With PBEsol on HSE06 geometries, we obtain for N on Si's site next to a vacancy of Si in diamond cubic Si [Fd-3m] (charge 0, spin 1/2, about Cs symmetry, nucleus: Si with 4 Si at 2.36 Å, 5.92 Å from the atom with the most spin, mean of 2 alike) an integrated spin magnetization in the atom's Voronoi volume of 0.017 electrons.

Calculations on Fe at an interstitial site (Fe_i) in 4H-SiC (4H polytype, charge +1, spin 3/2, about C3v symmetry, nucleus: C with 4 Si at 1.88 to 1.89 Å, 4.99 Å from the atom with the most spin, mean of 3 alike) with r2SCAN on HSE06 geometries yield an integrated spin magnetization in the atom's Voronoi volume of 0.004 electrons.

Calculations on Co at an interstitial site (Co_i) in monoclinic HfO2 [P21/c] (charge +2, spin 1/2, about Ci symmetry, nucleus: Co with 4 O at 1.87 to 1.89 Å and 2 Hf at 2.53 Å, part of the defect and with the most spin) with DD-PBE0 on HSE06 geometries yield an integrated spin magnetization in the atom's Voronoi volume of 1.003 electrons.